Calculated properties

Q: What does DFT (r2SCAN) give for Mn2H3 (P-3m1)?
A: The volume is 6.8 Å³ per atom.